DFT results

| crystal | space group | functional | remark | highest-frequency Γ mode without LO–TO splitting [cm⁻¹] |
|---|---|---|---|---|
| tetragonal MoPt₂Ag | P4/mmm | EAM (force field) | without LO-TO splitting | 197 |
| tetragonal Ti₂AlSi | P4/mmm | HSE12 | without LO-TO splitting | 365 |